First-principles data

formula  symmetry  theory  bulk elastic modulus [GPa]
In3AgRh2La3  P-62m  PET-MAD-S 1.6 (machine-learned potential)  75
Zr4InGe  P4/mcc  HSE06  113
Cu2Nb3  I4/mmm  PBEsol  175
Ir2RuTiO8  Imm2  MACE-MPA-0 (machine-learned potential)  242
Ba8ZnGa2  C2/m  PBEsol  15
GaPdSrBa  R3m  MACE-MPA-0 (machine-learned potential)  16
GaAu5Sc6  Cmmm  PBEsol  111
MgGaAlSe2STe  P1  PET-OMat-S (machine-learned potential)  33
Sn2InPd8  Immm  PET-OMat-S (machine-learned potential)  131
V2AgGa  P21/m  r2SCAN  140
V3Ni  Pm-3n  PBEsol  218
Ag2AsSe3  Imm2  PET-MAD-S 1.6 (machine-learned potential)  43